DFT results

crystal; symmetry; system; functional; result
CuZn3InS5; P1; -; HSE; "computed minimum direct energy gap 2.18 eV; computed band gap with SOC 2.18 eV"
gadolinium cuprate; I4/mmm; -; r2SCAN+U; B0 157 GPa
Dy3GaO6; Cmc2_1; -; r²SCAN; "shear modulus G 70 GPa; E-modulus 183 GPa"
In4S; I4/m; (310) surface; r2SCAN+rVV10; work function 4.09 eV